First-principles data

Within PBEsol ΔSCF on r2SCAN+rVV10 geometries, a C atom (in C4H10AlO; bonded to H, O and 2 C) of the adsorbed product of the step O-H* + AlMe2(OiPr) → O-AlMe(OiPr)* + CH4 on amorphous HfO2 with 6.7 OH per nm² (coverage 0.84 per nm²) (remark: its lab check passed, but had no case like this; one small patch, and a learned potential made the glass; the product may have lower forms) is found to have a core-level C 1s binding energy (from the vacuum level of the adsorbate-free surface, calibrated to one measured line) of 291.07 eV.